First-principles data

| Crystal | System | Functional | Remark | Result |
|---|---|---|---|---|
| Ga–N hydrolysis (cluster: GaCl2(H2O)-NH2, model for: GaN, reagent and solvent: water) | 3 extra explicit H2O, pure water, hydrolysis reaction | r²SCAN-D4/SMD//B3LYP-D4 | this method missed its lab check; includes the metal's uptake of water; the metal may hold too few waters | G(reactant complex) − G(separated reactants) at 25 °C 11.7 kJ mol⁻¹; Gibbs free energy of activation for Ga–N bond cleavage at 25 °C relative to the separated reactants 45.2 kJ mol⁻¹; relative free energy of the product complex (PC) at 25 °C, with the sum of the isolated reactants set to zero -3.1 kJ mol⁻¹ |
| aqueous cleavage of the Si-O bond of Si(CH3)3-OSi(OH)3 (a cluster model of a silylated oxide or low-k film) by acetic acid | 3 additional explicit water molecules, 1 M etchant, associative mechanism | LC-ωPBE-D3(BJ)/SMD//B3LYP-D4 | this method missed its lab check | G(reactant complex) − G(separated reactants) at 25 °C 14.5 kJ mol⁻¹; ΔG(separated reactants → TS1) for Si-O formation with 2 H transfers at 25 °C 122.2 kJ mol⁻¹; G(adduct intermediate) − G(separated reactants) at 25 °C 116.1 kJ mol⁻¹; ΔG(TS2, Si–O cleavage + H transfer) vs. separated reactants at 25 °C 117.6 kJ mol⁻¹; relative free energy of the product complex (PC) at 25 °C, with the sum of the isolated reactants set to zero 43.3 kJ mol⁻¹ |
| reaction GeH2(GeH3)-GeH3 + HF2⁻ (Ge-Ge cleavage, aqueous, Ge cluster model) | 3 extra explicit H2O, [etchant] = 1 M, direct route, no adduct | ωB97M-V/SMD//B3LYP-D4 | this method missed its lab check | G(reactant complex) − G(separated reactants) at 25 °C 28.8 kJ mol⁻¹; Gibbs energy of the transition state relative to the separated reactants (Ge-F forms, Ge-Ge breaks and H transfer, 25 °C) 145.8 kJ/mol; relative free energy of the product complex (PC) at 25 °C, with the sum of the isolated reactants set to zero 33.3 kJ mol⁻¹ |
| the aqueous cleavage of the Si-O bond of Si(OH)3-OCH3 (a cluster model of deposited SiO2) by HF with H3O⁺ | 3 further explicit waters, etchant at 1 mol/L, its parts already together, associative path | LC-ωPBE-D3(BJ)/SMD//B3LYP-D4 | this method missed its lab check | G(reactant complex) − G(separated reactants) at 25 °C 24.5 kJ mol⁻¹; ΔG(separated reactants → TS1) for Si-F formation with 3 H transfers at 25 °C 60.3 kJ mol⁻¹; G(adduct intermediate) − G(separated reactants) at 25 °C 14.9 kJ mol⁻¹; G(TS2) − G(separated reactants) for the Si–O bond-breaking step at 25 °C 24.6 kJ mol⁻¹; relative free energy of the product complex (PC) at 25 °C, with the sum of the isolated reactants set to zero -7.9 kJ mol⁻¹ |